At the r2SCAN meta-GGA level, the scandium hafnium zirconium oxide Sc2HfZrO (space group #123) shows a density of electronic states at ε_F of 0.82 per eV per atom.
According to r2SCAN meta-GGA, the La-Pd-Cu compound La4PdCu3 (space group #25) has a density of electronic states at ε_F of 0.83 per eV per atom.
According to r2SCAN meta-GGA, YPtGe (space group Imm2) has a density of electronic states at ε_F of 0.30 per eV per atom.
According to r2SCAN meta-GGA, the cobalt manganese titanium sulfide CoMn2Ti2S8 (space group #12) has a density of electronic states at ε_F of 0.25 per eV per atom.